Computed values

Crystal; Symmetry; Method; Remark; Result
TaMo2Si6; C222, no. 21; r2SCAN meta-GGA; metallic, and in good metals electrons carry most of the heat; "electronic thermal conductivity κ_e at 300 K estimated using the Wiedemann-Franz law 15 W/(m·K); B/G ratio 1.28; longitudinal speed of sound 7.69 km/s; transverse speed of sound 4.76 km/s; average sound velocity 5.25 km/s; Debye temperature θ_D 653 K; κ_L,min 1.7 W/(m·K)"
VCoRuIr; Pmmm, no. 47; r2SCAN meta-GGA; -; "PDOS(E_F) of vanadium 3d orbitals per eV per atom of V 0.57; PDOS(E_F) of cobalt 3d orbitals per eV per atom of Co 1.06; PDOS(E_F) of ruthenium 4d orbitals per eV per atom of Ru 1.01; PDOS(E_F) of iridium 5d orbitals per eV per atom of Ir 0.59"
BaSiSe3; C2/m, no. 12; r2SCAN+rVV10; -; "hole mass along an axis tilted 18° from [10−1] 0.58 m_0; hole mass along an axis tilted 21° from [101] 2.3 m_0; hole effective mass along b 2.9 m_0"
CaAcAl3O7; P21; r2SCAN meta-GGA; -; "density-of-states mass of conduction electrons 0.44 m_0; electron effective density of states (Nc) at 300 K 7.3e+18 per cm³; energy separation to the next conduction band 1.12 eV; hole mass 8.3 m_0; density of states effective mass of holes 6.7 m_0; N_v at 300 K 4.4e+20 per cm³"
Th3AlC3; P4/mmm, no. 123; r2SCAN meta-GGA; -; "intensity reflection coefficient at 450 nm 41 %; intensity reflection coefficient at 550 nm 43 %; intensity reflection coefficient at 633 nm 45 %; intensity reflection coefficient at 650 nm 46 %"
BaAsSe2; C2; r2SCAN+rVV10; -; "EFG tensor eigenvalue V_zz for Ba 6.20 ×10²¹ V/m²; η_Q(Ba) 0.90; Ba quadrupolar coupling constant C_Q (absolute value) 35.4 MHz; highest NQR transition frequency for Ba 19.9 MHz; EFG tensor eigenvalue V_zz for As -18.5 ×10²¹ V/m²; η_Q(As) 0.45"
AgHBr; Fmmm; r2SCAN + SOC; -; "spin splitting of the valence band 0.00 meV; α (VB spin splitting) 0.00 eV Å; conduction-band spin splitting Δ_c 0.00 meV; k-linear conduction-band spin-splitting coefficient 0.00 eV Å"
ferroelectric ammonium sulphate; -; r2SCAN+rVV10; -; "density-of-states mass of conduction electrons 0.51 m_0; electron effective density of states (Nc) at 300 K 9.3e+18 per cm³; energy separation to the next conduction band 1.33 eV; hole mass 19 m_0; density of states effective mass of holes 19 m_0; N_v at 300 K 2.1e+21 per cm³"
HgGa4Sb4Se; R3m, no. 160; r2SCAN+rVV10; -; "dE_g/dP 78.9 meV/GPa; computed band gap volume deformation potential -4.34 eV; computed change in the smallest direct energy gap per unit volumetric strain -4.34 eV; bulk modulus 55.0 GPa"
Mn3Cr2Te8; P-3m1; r2SCAN+rVV10; -; "EFG tensor eigenvalue V_zz for Mn -1.94 ×10²¹ V/m²; η_Q(Mn) 0.19; Mn quadrupolar coupling constant C_Q (absolute value) 15.5 MHz; highest NQR transition frequency for Mn 4.61 MHz"
Sr2IrIn; Amm2, no. 38; r2SCAN meta-GGA; -; "PDOS(E_F) of strontium 4d orbitals per eV per atom of Sr 0.31; PDOS(E_F) of iridium 5d orbitals per eV per atom of Ir 0.41; PDOS(E_F) of indium 5s orbitals per eV per atom of In 0.027; PDOS(E_F) of indium 5p orbitals per eV per atom of In 0.55"
Mn5Ir; Cmmm, no. 65; r2SCAN meta-GGA; -; site-projected magnetic moment of Ir 0.06 μB
copper(II) hexafluorotitanate (CuTiF6); I4/mmm, no. 139; r2SCAN meta-GGA; -; total magnetic moment per atom 0.12 μB per atom
Rb2SrAs2O6; C2/m; r2SCAN meta-GGA; -; "hole mass 4° off the c-axis 0.83 m_0; hole effective mass along b 2.0 m_0; effective mass of holes at 4° to the bc-plane normal 4.8 m_0"
Pr3WO6Cl3; P63/m; r2SCAN meta-GGA; -; valence-band separation E_v1 − E_v2 0.01 eV
Sc6PtAl3; P21/m; r2SCAN meta-GGA; -; Fermi-level density of states 0.78 per eV per atom